Computed values

With r2SCAN, we obtain for CsHf24Sb20Te8 (space group P-6m2) a mass per unit volume of 8.38 g cm⁻³, an E_hull (compound itself excluded from the hull) of 26 meV/atom, an E_coh per atom of 4.90 eV per atom and a Fermi-level density of states of 0.39 per eV per atom.